{"compound": "alpha-PbO2-type SnO2", "space_group": "Pbcn", "system": "-1% biaxial strain in the (010) plane", "method": "DFT (PBEsol)", "longest distance from O to its first shell of neighbours [Å]": 2.116, "strain normal to the (010) plane [%]": 1.026}
{"compound": "Ta2O5", "space_group": "Cmmm, #65", "system": "ε_[010] = -1%, uniaxial", "method": "DFT (PBE)", "longest distance from O to its first shell of neighbours [Å]": 2.204, "mean transverse strain [%]": 0.282}
{"compound": "Sr2ZnWO6", "space_group": "P21/c", "system": "-1% biaxial strain in the (001) plane", "method": "DFT-LDA", "longest distance from O to its first shell of neighbours [Å]": 2.090, "strain normal to the (001) plane [%]": 1.205}
{"compound": "HfVO4", "space_group": "Cmmm, #65", "system": "ε_[100] = +0.8%, uniaxial", "method": "DFT (PBEsol)", "longest distance from O to its first shell of neighbours [Å]": 2.085, "mean transverse strain [%]": -0.166}